DFT results

Calculations on CH2CH2OH on EtCp-precovered Ir(111) (1.9 EtCp/nm²) (1.61 nm² cell) with RPBE//rev-vdW-DF2 (remark: the same calculation in rev-vdW-DF2 missed its lab check on clean surfaces; the clean surface's cell may differ in width) yield a change in adsorption energy from the clean surface (positive if weaker) of 0.25 eV.
Calculations on Ni(CH2CHCH2)Cp adsorbed on Ni-terminated δ-Ni2Si(100) (axes b < a < c) precovered with 5.7 CH3 per nm² (1.05 nm² cell) with RPBE//rev-vdW-DF2 (remark: the same calculation in rev-vdW-DF2 missed its lab check on clean surfaces; it binds differently on the clean surface) yield a change in adsorption energy from the clean surface (positive if weaker) of 1.96 eV.